DFT results

## InGaZnO₄ quenched into the amorphous state at 3 K ps⁻¹, O atom (bonded to 1 In and 2 Ga; 3.28 Å from the defect) at an O vacancy holding two H (charge +2; as one H on metal and a hydroxyl; the missing O was bonded to 2 In and 1 Ga; nearest metals Ga at 1.9 Å, In at 2.0 Å, In at 2.3 Å, Ga at 3.3 Å and Zn at 3.6 Å)
LAK on r2SCAN geometries results
remark: such values missed their lab check; a learned potential made the glass
nuclear quadrupole coupling constant C_Q of ¹⁷O: 5.64 MHz